With DFT-r2SCAN, we obtain for In4CuO7 (space group C2/m) a volume of 13.6 Å³/atom.
With DFT-PBEsol, we obtain for Na2BaSrB2O6 (space group C2/m) (C2/m order with 40% unlike pairs) a volume of 12.8 Å³/atom.